r²SCAN, of the electrons alone, at long wavelengths run on U2Rb2O7 [P2_1/c, #14] finished: refractive index = 1.941, birefringence = 0.275
r²SCAN, of the electrons alone, at long wavelengths run on NbRb3O4 [Pmn2_1, #31] finished: refractive index = 1.572, birefringence = 0.013
r²SCAN, of the electrons alone, at long wavelengths run on BaBeAlI7 [P1] finished: refractive index = 1.899, birefringence = 0.051
r²SCAN, of the electrons alone run on ReNaO4 [I4_1/a, #88] finished: refractive index = 1.739, birefringence = 0.073